YAuS2 (C2/m)
functional: HISS+SOC
theoretical VBM–CBM gap: 3.04 eV

rhombohedral VFeF₆ (R3̄, rhombohedral), (0001) in-plane biaxial strain of -1%
functional: MS-PBEl
theoretical VBM–CBM gap: 0.00 eV